First-principles data

compound; case; theory; result
[Hf(HPO₄)₂(OH)(H₂O)₂]⁻ in aqueous solution; "pentagonal bipyramidal, singlet, ligand bound by 4 phosphoryl O, protonated at phosphoryl O ×2; ligand, in any protonation state: phosphate"; B3LYP-D4/C-PCM with no outer waters; "r(O–H) for the most positive H 0.972 Å; vibrational zero-point energy 304.2 kJ/mol; coordination number of Hf 7"
[Ba(C₃H₂O₄)(H₂O)₈](aq); "tricapped trigonal prismatic, singlet, ligand bound by 1 carboxyl O; ligand, in any protonation state: malonate"; B3LYP-D4/C-PCM with no outer waters; "r(O–H) for the most positive H 0.970 Å; vibrational zero-point energy 631.8 kJ/mol; coordination number of Ba 9"